First-principles data

CoAuF6 (P-1), (010) surface, ending in F over F and F | r2SCAN+U+rVV10 | moment within spheres of topmost atoms (Co) 2.94 μB
MnGe2F6(001) surface (C2/c), F-terminated, with GeF2 beneath | r2SCAN+U | moment within spheres of topmost atoms (Mn) 4.17 μB
Ca4MnF10(0001) surface (R-3m), F-terminated, with Ca, F, F, Ca, F and F beneath | r2SCAN+U | moment within spheres of topmost atoms (Mn) 4.36 μB
NiPt2O6(10-11) surface (P-31m), O-terminated, with O and Pt beneath | r²SCAN | moment within spheres of topmost atoms (Ni) 1.59 μB
SrV4O8(11-2) surface (C2/m), terminated by 2 O, with 2 V beneath | r²SCAN | moment within spheres of topmost atoms (V) 1.00 μB
BiMnVO5(010) surface (P-1), O-terminated, with V beneath | r2SCAN+U | moment within spheres of topmost atoms (Mn) 4.03 μB
CrVMoO7(011) surface (P-1), O-terminated, with O, V and O beneath | r2SCAN+U | moment within spheres of topmost atoms (Cr) 2.27 μB
UPtGa5(112) surface (P4/mmm), terminated by 2 Ga, with UPtGa beneath | r²SCAN | moment within spheres of topmost atoms (U) 2.44 μB
Ba2NiTeO6 (R-3m), (10-14) surface, ending in half a plane of Ba over O | r2SCAN+U | moment within spheres of topmost atoms (Ni) 1.51 μB
rubidium iron pyrophosphate (RbFeP2O7) (P21/c), (010) slab, terminated by a half layer of O, with O, O, O, FePO, P, Rb, O, O, O, O, Rb, P, FePO, O, O, O and 2 O beneath | r2SCAN+U | moment within spheres of topmost atoms (Fe) 3.80 μB
Ba3Fe2O6(001) surface (I4/mmm), O-terminated, with Ba beneath | r2SCAN+U | moment within spheres of topmost atoms (Fe) 3.69 μB
SrMnF6(10-10) surface (R-3m), F-terminated, with 2 F and SrMn beneath | r2SCAN+U | moment within spheres of topmost atoms (Mn) 2.49 μB
PdPt2(103) surface (I4/mmm), PdPt2-terminated, with PdPt2 beneath | r²SCAN | moment within spheres of topmost atoms (Pt) 0.26 μB | moment within spheres of topmost atoms (Pd) 0.24 μB
ZrFe4Si2(100) surface (Pnnm), terminated by a half layer of Zr, with Fe beneath | r²SCAN | moment within spheres of topmost atoms (Fe) 2.73 μB
Na2TiCl4(110) surface (Pbam), Na-terminated, with Cl beneath | r2SCAN+U | moment within spheres of topmost atoms (Ti) 1.56 μB
potassium hexafluoromanganate(IV) (K2MnF6) (Fm-3m), (111) slab, K-terminated, with 3 F beneath | r2SCAN+U | moment within spheres of topmost atoms (Mn) 2.50 μB
TiCuIn(010) surface (Cmcm), TiIn-terminated, with Cu beneath | r²SCAN | moment within spheres of topmost atoms (Ti) 0.75 μB
Ti6Mn5Pt (Immm), (100) surface, ending in Ti6Mn5Pt over Ti6Mn5Pt | r²SCAN | moment within spheres of topmost atoms (Mn) 3.26 μB | moment within spheres of topmost atoms (Ti) 1.02 μB
Fe2AlB2(001) surface (Cmmm), terminated by a half layer of AlB2, with 2 Fe beneath | r²SCAN | moment within spheres of topmost atoms (Fe) 1.77 μB
La2NiO3F2(131) surface (Cccm), OF-terminated, with F beneath | r2SCAN+U | moment within spheres of topmost atoms (Ni) 1.63 μB
β-vanadyl sulfate(101) surface (Pnma), O-terminated, with V beneath | r2SCAN+U | moment within spheres of topmost atoms (V) 0.63 μB
Ti4Cu2O(100) surface (Fd-3m), terminated by a half layer of Ti2O2, with 2 Cu beneath | r²SCAN | moment within spheres of topmost atoms (Ti) 1.13 μB
ZnMnSnF6(10-12) surface (P-31c), terminated by 2 F, with F beneath | r2SCAN+U | moment within spheres of topmost atoms (Mn) 4.11 μB
L10 NiCu(101) surface, NiCu-terminated, with NiCu beneath | r²SCAN | moment within spheres of topmost atoms (Ni) 0.72 μB